DFT results

| crystal | space group | functional | remark | energy of mixing from Zn2SeTe and Mg2SeTe in the I-42d structure [meV/atom] |
|---|---|---|---|---|
| MgZnSeTe | Cc | LDA+U | doubtful: it includes the strain energy of another functional's geometry | 11.04 |